amorphous In-Zn oxide (In:Zn = 1:2), O atom (bonded to 2 In and 1 Zn; 2.92 Å from the defect) at an O vacancy holding one H (charge -1; as H on metal; the missing O was bonded to 3 In and 1 Zn; nearest metals In at 2.2 Å, In at 2.2 Å, Zn at 2.3 Å, In at 2.3 Å and In at 3.1 Å) by r²SCAN (remark: such values missed their lab check; a learned potential made the glass; it may ionize in a larger cell; metals trap two of the electrons, and in HSE06 such forms are almost never as stable as charge +1) -> oxygen-17 quadrupolar coupling C_Q -3.75 MHz, asymmetry parameter of the nuclear quadrupole interaction 0.73
amorphous indium-gallium oxide (2:1 In:Ga), O atom (bonded to 4 In; 3.67 Å from the defect) at interstitial H (charge -1; as a hydroxyl; nearest metals Ga at 2.5 Å, In at 2.5 Å, In at 2.9 Å, In at 2.9 Å and Ga at 2.9 Å) by r²SCAN (remark: such values missed their lab check; a learned potential made the glass; metals trap two of the electrons, and in HSE06 such forms are almost never as stable as charge +1; includes a lasting rearrangement of the glass) -> oxygen-17 quadrupolar coupling C_Q 2.35 MHz, asymmetry parameter of the nuclear quadrupole interaction 0.80
amorphous 1:4:1 indium-gallium-zinc oxide, O atom (of a hydroxyl; neighbours Zn at 2.01 Å (which has 4 O), Ga at 2.01 Å (5 O); H at 0.966 Å; 0.97 Å from the defect) at interstitial H (charge +1; as a hydroxyl; nearest metals Ga at 2.4 Å, Ga at 2.4 Å, Zn at 2.4 Å, Ga at 2.8 Å and Zn at 3.1 Å) by r²SCAN (remark: such values missed their lab check; a learned potential made the glass) -> oxygen-17 quadrupolar coupling C_Q -6.07 MHz, asymmetry parameter of the nuclear quadrupole interaction 0.83
amorphous 2:1:2 indium-gallium-zinc oxide, O atom (bonded to 2 In and 1 Zn at 1.95 to 2.07 Å), quenched sample no. 7, free of defects by LAK on r2SCAN geometries (remark: such values missed their lab check; a learned potential made the glass; the sign means little, as η is near 1) -> oxygen-17 quadrupolar coupling C_Q 4.68 MHz
amorphous gallium-zinc oxide (1:5 Ga:Zn), O atom (bonded to 1 Ga and 2 Zn; 2.73 Å from the defect) at an O vacancy (charge 0; the missing O was bonded to 4 Zn; nearest metals Zn at 1.5 Å, Zn at 1.5 Å, Zn at 1.9 Å, Zn at 2.4 Å and Zn at 3.4 Å) by LAK on r2SCAN geometries (remark: such values missed their lab check; a learned potential made the glass) -> oxygen-17 quadrupolar coupling C_Q 3.39 MHz
amorphous 2:3:1 indium-gallium-zinc oxide, O atom (bonded to 2 In and 1 Ga; 2.99 Å from the defect) at interstitial H (charge +1; as a hydroxyl; nearest metals Ga at 2.4 Å, In at 2.5 Å, Ga at 2.5 Å, Ga at 2.8 Å and Ga at 3.0 Å) by LAK on r2SCAN geometries (remark: such values missed their lab check; a learned potential made the glass; includes a lasting rearrangement of the glass) -> oxygen-17 quadrupolar coupling C_Q 5.56 MHz
amorphous In-Ga oxide (In:Ga = 3:1), O atom (bonded to 3 In and 1 Ga at 2.02 to 2.64 Å), defect-free, quenched sample 5 by r2SCAN with semicore states (remark: such values missed their lab check; a learned potential made the glass) -> oxygen-17 quadrupolar coupling C_Q 2.63 MHz
amorphous 3:2:1 indium-gallium-zinc oxide, O atom (bonded to 2 In and 1 Ga; 3.20 Å from the defect) at an O vacancy (charge +2; the missing O was bonded to 4 In; nearest metals In at 2.4 Å, In at 2.4 Å, In at 2.6 Å, In at 2.7 Å and Ga at 3.3 Å) by LAK on r2SCAN geometries (remark: such values missed their lab check; a learned potential made the glass; includes a lasting rearrangement of the glass) -> oxygen-17 quadrupolar coupling C_Q 5.41 MHz
amorphous indium-gallium oxide (1:2 In:Ga), O atom (bonded to 2 In and 2 Ga; 2.58 Å from the defect) at an O vacancy (charge +2; the missing O was bonded to 1 In and 2 Ga; nearest metals Ga at 2.1 Å, Ga at 2.2 Å, In at 2.9 Å, In at 3.3 Å and Ga at 3.4 Å) by r²SCAN (remark: such values missed their lab check; a learned potential made the glass) -> oxygen-17 quadrupolar coupling C_Q 3.96 MHz, asymmetry parameter of the nuclear quadrupole interaction 0.81
amorphous In-Ga-Zn oxide (In:Ga:Zn = 4:1:1), O atom (bonded to 3 In; to 3 In and 1 Zn without the defect; 2.58 Å from the defect) at an O vacancy holding one H (charge +1; as H on metal; the missing O was bonded to 3 In; nearest metals In at 2.1 Å, In at 2.2 Å, In at 2.9 Å, In at 3.7 Å and In at 3.7 Å) by HSE06 on r2SCAN geometries (remark: such values missed their lab check; a learned potential made the glass) -> oxygen-17 quadrupolar coupling C_Q 5.20 MHz
amorphous indium-gallium oxide (1:5 In:Ga), O atom (bonded to 1 In and 2 Ga; 2.56 Å from the defect) at an O vacancy (charge 0; the missing O was bonded to 1 In and 2 Ga; nearest metals Ga at 1.3 Å, Ga at 1.4 Å, In at 2.6 Å, Ga at 3.3 Å and In at 3.7 Å) by HSE06 on r2SCAN geometries (remark: such values missed their lab check; a learned potential made the glass) -> oxygen-17 quadrupolar coupling C_Q 6.06 MHz
amorphous In-Ga-Zn oxide (In:Ga:Zn = 3:1:1), O atom (bonded to 1 In and 2 Ga; 3.94 Å from the defect) at an O vacancy holding one H (charge +1; as H on metal; the missing O was bonded to 1 In and 2 Ga; nearest metals Ga at 1.9 Å, Ga at 2.2 Å, In at 2.8 Å, In at 3.4 Å and In at 3.5 Å) by HSE06 on r2SCAN geometries (remark: such values missed their lab check; a learned potential made the glass) -> oxygen-17 quadrupolar coupling C_Q 4.10 MHz